Q: What does optB88-vdW//rev-vdW-DF2 give for the reaction AlH2(acac)* → AlH(acac)* + H* on Ni(111) (acac: acetylacetonate) (remark: the same calculation in rev-vdW-DF2 missed its lab check; a bond is so stretched that an adsorbate may be little more than its pieces; a pose with a barely broken bond is lower)?
A: The activation barrier from the adsorbed reactant is 0.00 eV.